HgZn3Se4 (#31), silver replacing zinc
functional: r2SCAN+rVV10, against HSE06's band edges
defect's acceptor level, above the valence-band top: 0.45 eV
defect's deepest level, from the nearer band edge: 0.45 eV

MnGa4Al (#140)
functional: r2SCAN
largest atomic moment: 2.76 μB
magnetisation: 0.00 T
size of the spin polarisation at Fermi level: 0.00 %
lead of parallel spins over the best other order: -39 meV per magnetic atom

HgGa2Se3 (#11)
functional: r2SCAN+D4
energy of formation: -0.50 eV per atom

SrNi2BiSb (#11)
functional: r2SCAN
density: 8.22 g/cm³
energy above competing phases: 60 meV/atom
cohesive energy: 3.64 eV/atom
states at Fermi level: 0.55 per eV per atom

Nb2B3 (#63), (131) surface plane
functional: r2SCAN
work function: 4.29 eV

Ge3Si (#115), manganese replacing silicon
functional: the study of a defect (r2SCAN, against HSE06's band edges)
defect's formation energy in mid-gap, under the growth that favours it: 1.80 eV
defect's formation energy in mid-gap on its cheapest site, under the growth that favours it: 1.80 eV

Ra2ZrS4 (#139)
functional: r2SCAN
bulk modulus: 58 GPa

GdInO3 (P63cm)
functional: r2SCANh
remark: the magnetic order is undecided
largest atomic moment: 6.89 μB
magnetisation: 0.38 T
lead of parallel spins over the best other order: -2 meV per magnetic atom

HfTiB4 (#191), (10-12) surface plane
functional: r2SCAN
adsorption energy of H by r2SCAN: -1.00 eV
adsorption energy of N by r2SCAN: -1.87 eV
adsorption energy of H less that of N by r2SCAN: 0.87 eV

Sc2NiGa8 (P4/mmm), (101) surface, no spin
functional: r2SCAN
surface energy: 1.14 J/m²

ErPdTl (#189), interstitial hydrogen
functional: r2SCAN
remark: 4f moments left out
binding energy of one added H atom: 0.35 eV
volume that one added H atom takes up: 3.1 Å³
change of the cell's net moment with one H atom added: 0.00 μB

Ag2TeBr6 (R-3)
functional: r2SCAN+D4
shear modulus: 7 GPa
Young's modulus: 19 GPa

HgV2O6 (#60)
functional: r2SCAN+rVV10
mean surface energy of the equilibrium shape: 0.70 J/m²
share of the equilibrium shape on its main form of face: 30 %
flatness of the equilibrium shape: 1.5
elongation of the equilibrium shape: 1.11
sphericity of the equilibrium shape: 0.90
formation energy of a 5 nm particle: -2.012 eV per atom

Fe3Ir2 (C2/m), (001) surface
functional: r2SCAN
work function: 4.26 eV

alpha-Mg2C3
functional: HSE06
net moment: 0.00 μB per atom

NaLi3SiO4 (#87), (001) surface plane
functional: r2SCAN
surface energy: 0.81 J/m²

PdCu4 (P42/m)
functional: r2SCAN
bulk modulus: 168 GPa

AgZn2GaSe4 (I-42m), neutral Ag vacancy, Ag-rich
functional: r2SCAN
defect formation energy: 0.93 eV

BaCu2GeS4 (P3121)
functional: r2SCAN
electronic permittivity by r2SCAN: 7.04

HfCoGe (#62)
functional: r2SCAN
density: 11.38 g/cm³
energy above competing phases: -74 meV/atom
cohesive energy: 5.64 eV/atom
states at Fermi level: 0.41 per eV per atom

BiCuOTe (#129), (102) surface plane
functional: r2SCAN
work function: 4.02 eV

CuMg26Se27 (#225)
functional: r2SCAN
density: 4.27 g/cm³
energy above competing phases: 30 meV/atom
cohesive energy: 3.56 eV/atom
states at Fermi level: 0.11 per eV per atom

LaGaSn (#63), spin polarisation off
functional: r2SCAN+rVV10
volume: 25.8 Å³ per atom

Sc3BO6 (#62)
functional: r2SCAN+rVV10
bulk modulus: 181 GPa